{"formula": "Sr4IrPd", "sg": "C2/c", "case": "(001) surface, 6.4 Å film", "xc": "r²SCAN+SOC", "work function [eV]": 2.48}
{"formula": "CsAlTe2", "sg": "No. 15", "case": "P substituting for Te, 1 in 24", "xc": "HSE06", "calculated maximum bandgap in the neighbourhood of the Fermi energy [eV]": 1.577, "calculated HOMO-LUMO gap [eV]": 1.262, "net magnetic moment of the simulation cell (spin only) [μB]": 1, "largest atomic spin magnetic moment [μB]": 0.430}
{"formula": "Sn7Ge4Si3", "sg": "No. 8", "case": "As substituting for Ge (next to 3 Ge and 1 Sn), 1 in 12", "xc": "PBEsol", "substitutional energy [eV]": 0.32}
{"formula": "Ruddlesden–Popper NaPrTiO4(100)", "case": "3.7 Å film", "xc": "PBEsol", "EA [eV]": 2.67}
{"formula": "CdMg2S2Se", "sg": "Cm", "xc": "HSE06", "conduction-band effective mass [m₀]": 0.21}
{"formula": "Pb3SnS3Se(11-20)", "sg": "No. 160", "case": "4.2 Å film", "xc": "HSE06", "E_vac − E_VBM [eV]": 5.06}
{"formula": "Mg14ZnSi", "sg": "No. 187", "case": "neutral Mg monovacancy (next to 10 Mg and 2 Si), 32-atom cell, from the pure elements", "xc": "r²SCAN+rVV10", "remark": "doubtful: it includes the strain energy of another functional's geometry", "defect formation energy [eV]": 0.74}
{"formula": "PuRu(110)", "sg": "No. 221", "case": "11.7 Å film", "xc": "PBEsol", "remark": "doubtful", "magnetization M [μ_B/atom]": 2.15}
{"formula": "VTeSe4", "sg": "No. 12", "case": "Sb substituting for Te, 1 in 6", "xc": "r²SCAN+D3(BJ)", "cell parameter a [Å]": 12.26, "length of lattice vector b [Å]": 3.652, "unit cell dimension c [Å]": 6.637, "mean dopant-site bond length (CN = 6) [Å]": 2.692, "volumetric strain based on volume per atom [%]": -0.207}
{"formula": "K2PtH4(100)", "sg": "No. 136", "case": "13.9 Å film", "xc": "HISS", "EA [eV]": 1.36}
{"formula": "Cd3S2Te(010)", "sg": "No. 43", "case": "19.2 Å film", "xc": "HISS+SOC", "calculated minimum direct band gap [eV]": 2.208}
{"formula": "Sr3Ag9Zn2", "sg": "Immm", "case": "Ca substituting for Sr (16-fold site), 16.7% Ca", "xc": "r²SCAN+SOC", "mean density of states in a window of roughly ±0.4 eV centred on EF [states/eV per atom]": 0.363}
{"formula": "FeCo4(110)", "sg": "No. 87", "case": "4.4 Å film", "xc": "HSE06", "calculated band gap [eV]": 0.00}
{"formula": "YAg8Al4", "sg": "No. 12", "case": "Cu substituting for Ag (12-fold site), 1 in 16", "xc": "GAM", "mean density of states in a window of roughly ±0.4 eV centred on EF [states/eV per atom]": 0.322}
{"formula": "ScZrP2", "sg": "R-3m", "case": "neutral N interstitial, 52-atom cell, from the pure elements", "xc": "mBEEF", "remark": "doubtful: it includes the strain energy of another functional's geometry", "defect formation energy [eV]": 1.03}
{"formula": "Ti(11-20)", "sg": "No. 166", "case": "5.8 Å film", "xc": "r2SCAN", "mean density of states in a window of roughly ±0.2 eV centred on EF [states/eV per atom]": 1.075}
{"formula": "In2SeS", "sg": "Pmn21", "xc": "HSE06", "calculated band gap [eV]": 2.14}
{"formula": "Ag2HfCl6", "sg": "No. 162", "case": "two-dimensional crystal, 1 layer", "xc": "r²SCAN+D3(BJ)", "E_vac − E_VBM [eV]": 7.08}
{"formula": "BaMoF6", "sg": "R-3", "case": "V substituting for Mo, 1 in 4", "xc": "r2SCAN", "mean density of states in a window of roughly ±0.4 eV centred on EF [states/eV per atom]": 0.278, "DOS spin polarization near EF [%]": 99.79, "net magnetic moment of the simulation cell (spin only) [μB]": 7, "largest atomic spin magnetic moment [μB]": 1.252}
{"formula": "Pt2SnBi", "sg": "P-6m2", "case": "(11-20) surface, 6.4 Å film", "xc": "optB86b-vdW", "remark": "doubtful: it includes the strain energy of another functional's geometry", "surface energy per unit area [J m⁻²]": 1.06}
{"formula": "Ag6Cu", "sg": "No. 148", "xc": "HSE06", "remark": "doubtful: it includes the strain energy of another functional's geometry", "E_form [eV/atom]": 0.04}
{"formula": "CrBr2(001)", "sg": "No. 136", "case": "5.6 Å film", "xc": "vdW-DF-cx", "largest atomic spin magnetic moment [μB]": 4.258}
{"formula": "ordered ZnS0.5Se0.25Te0.25", "sg": "No. 156", "case": "neutral Se-on-S antisite (site 2 of 4), 48-atom cell", "xc": "r2SCAN", "average nearest-neighbor outward relaxation at the defect site [Å]": 0.087, "max. displacement of host atoms [Å]": 0.089}
{"formula": "TiMo2Ge6", "sg": "C222", "xc": "r2SCAN", "mean density of states in a window of roughly ±0.4 eV centred on EF [states/eV per atom]": 0.372}
{"formula": "ordered Sr0.25Ca0.75Mg0.25Zn0.75", "sg": "No. 69", "xc": "WC", "mean density of states in a window of roughly ±0.4 eV centred on EF [states/eV per atom]": 0.745}
{"formula": "In5Ga2P7", "sg": "R3m", "case": "Ge substituting for Ga (site 2 of 2), 1 in 6", "xc": "r²SCAN+D3(BJ)", "remark": "doubtful: the moment doesn't fit the electron count, so bands are partly filled on this k-mesh", "net magnetic moment of the simulation cell (spin only) [μB]": 0.750, "largest atomic spin magnetic moment [μB]": 0.101}
{"formula": "Hf3VO8", "sg": "C2/m", "case": "neutral O vacancy (site 1 of 3), 36-atom cell", "xc": "HSE06", "net magnetic moment of the simulation cell (spin only) [μB]": 5, "largest atomic spin magnetic moment [μB]": 1.626}
{"formula": "MgNb2Ir2(100)", "sg": "No. 127", "case": "11.5 Å film", "xc": "HSE06", "calculated band gap [eV]": 0.00}
{"formula": "ordered In0.2Ga0.8As(010)", "sg": "No. 8", "case": "4.1 Å film", "xc": "BEEF-vdW", "E_vac − E_VBM [eV]": 5.41}
{"formula": "Fe2Pd8Au(110)", "sg": "No. 12", "case": "11.2 Å film", "xc": "r2SCAN", "magnetization M [μ_B/atom]": 0.84}
{"formula": "orthorhombic YPdAl", "case": "neutral interstitial N atom, 24-atom cell", "xc": "r2SCAN", "max. displacement of host atoms [Å]": 0.136}
{"formula": "Ta2Se3", "sg": "P21/m", "case": "(110) surface, 5.9 Å film", "xc": "HSE06", "remark": "doubtful: this k-mesh is coarse for a metal", "E_vac − E_VBM [eV]": 4.55}